{"compound": "Au2In4AgSn3", "space_group": "Amm2", "method": "PBEsol", "remark": "doubtful: the cell and its end members may not have kept one structure", "energy of mixing from AuIn2Sn2 and AuIn2Ag2 in the Fmm2 structure [meV/atom]": 29.94}
{"compound": "orthorhombic SnAgIn2Au", "space_group": "Amm2", "method": "PBEsol", "remark": "doubtful: the cell and its end members may not have kept one structure", "energy of mixing from AuIn2Sn2 and AuIn2Ag2 in the Fmm2 structure [meV/atom]": 27.69}